Computed values

According to hybrid DFT (HSE06), NaMg2InSe3S [Cm] has a formation energy of -1.2 eV per atom.
At the DFT (r2SCAN) level, chalcopyrite BeGeP₂ shows a formation energy of -0.3 eV per atom.
In the lab, Ni3Sn (LT, P63/mmc) shows a formation enthalpy of -99.6 kJ/mol (298 K, nominal composition Ni0.74Sn0.26, tin solution calorimetry). According to DFT (r2SCAN), L12 Ni₃Sn [Pm-3m, no. 221] has a formation energy of -0.1 eV per atom.
At the AM05 level, Ni5 Ti1 [Cmmm, no. 65] (remark: doubtful: it includes the strain energy of another functional's geometry) shows a formation energy of -0.3 eV per atom.
At the DFT-PBEsol level, F1 H1 Li2 [C2/m, no. 12] shows a formation energy of -1.7 eV per atom.
At the r²SCAN+SOC level, Al3 Ga2 N2 P3 [R3m, no. 160] (remark: doubtful: it includes the strain energy of another functional's geometry) shows a formation energy of -0.5 eV per atom.
According to hybrid DFT (HSE06), Au2 Pd1 Zn1 [P4/mmm, no. 123] has a formation energy of -0.3 eV per atom.
According to optB88-vdW, Ba3GaO [Pm-3m] has a formation energy of -1.3 eV per atom.
At the rev-vdW-DF2 level, MgAg2SiSe4 [I-42m] (remark: doubtful: it includes the strain energy of another functional's geometry) shows a formation energy of -0.5 eV per atom.
According to hybrid DFT (HSE06), B1 Mo1 W1 [Cmcm, no. 63] has a formation energy of -0.3 eV per atom.
According to hybrid DFT (HSE06), Ag4 Pd1 Sr1 [P-6m2, no. 187] has a formation energy of -0.3 eV per atom.
According to PBEsol+D3, Hg1 Mg1 S5 Zn3 [R3m, no. 160] (remark: doubtful: it includes the strain energy of another functional's geometry) has a formation energy of -0.8 eV per atom.
At the RPA@r²SCAN level, La2SSeH2 [P-3m1] shows a formation energy of -1.7 eV per atom.
At the DFT (r2SCAN) level, VRuCuZn [F-43m] shows a formation energy of -0.1 eV per atom.
According to DFT (LDA), Cd2 Mn1 O3 [P6₃mc, no. 186] (remark: not the ground state; doubtful: it includes the strain energy of another functional's geometry) has a formation energy of -1.2 eV per atom.
At the PBEsol+D3 level, Ba1 Li1 P1 [P6₃/mmc, no. 194] shows a formation energy of -1.0 eV per atom.
According to PBEsol+D3(BJ), Al2 Ga1 P3 [C222₁, no. 20] has a formation energy of -0.5 eV per atom.
At the r²SCAN+SOC level, Hg7 Sn1 [Fm-3m, no. 225] shows a formation energy of 0.1 eV per atom.
According to DFT (r2SCAN), Ag1 Cu1 Ge1 Hg1 Se3 Te1 [P1, no. 1] has a formation energy of -0.2 eV per atom.
According to OFR2, Mo4 Pt3 Rh1 [Amm2, no. 38] has a formation energy of -0.3 eV per atom.
According to DFT (LDA), Li1 Nb1 O2 [R3m, no. 160] has a formation energy of -2.7 eV per atom.
According to BLYP, Au2 Mg1 Mo1 [P4/mmm, no. 123] has a formation energy of -0.1 eV per atom.
According to optB88-vdW, As1 Cd1 Ge1 P1 [I2₁2₁2₁, no. 24] has a formation energy of -0.1 eV per atom.
At the DFT (LDA) level, N4 Zn1 Zr3 [I4/mmm, no. 139] shows a formation energy of -1.7 eV per atom.
According to hybrid DFT (HSE06), Ge1 Pb3 [I-42d, no. 122] has a formation energy of 0.3 eV per atom.
At the PET-MAD-S 1.6 (machine-learned potential) level, In1 Mg1 Pd1 Sc1 [F-43m, no. 216] shows a formation energy of -0.6 eV per atom.
According to rev-vdW-DF2, S3 Te1 Zr2 [Pm, no. 6] (remark: doubtful: it includes the strain energy of another functional's geometry) has a formation energy of -1.5 eV per atom.
At the PET-OMat-S (machine-learned potential) level, C1 N1 Ru1 Ti1 [Amm2, no. 38] shows a formation energy of -0.3 eV per atom.
According to hybrid DFT (HSE06), Hf2 N1 Ti1 [Immm, no. 71] has a formation energy of -1.0 eV per atom.
According to MS-PBEl, Li2 Rb2 Se1 Te1 [P4mm, no. 99] has a formation energy of -1.2 eV per atom.
At the DFT (LDA) level, Al6 Co4 Nb1 Ta1 [I4/mmm, no. 139] shows a formation energy of -0.5 eV per atom.
At the r²SCAN+SOC level, Sn1 Ti3 Zn2 [P4/mmm, no. 123] shows a formation energy of -0.2 eV per atom.